Computed values

We ran DFT (r2SCAN) on fluorite-type magnesium fluoride and found that its mass per unit volume is 3.47 g/cm³ and its atomisation energy per atom is 4.84 eV/atom. As measured, MgF2 (P42/mnm) has a density of 3.18 g/cm³ (Irtran 1) and a cohesive energy of 336.82 kcal/mol (single crystal, atomization enthalpy at 298.15 K).

We ran the study of doping limits (r2SCAN, against HSE06's band edges) on zinc silicate phase II and found that its n-type doping limit (E_CBM − EF) is -0.51 eV and its p-type pinning level E_pin − E_VBM is 1.05 eV.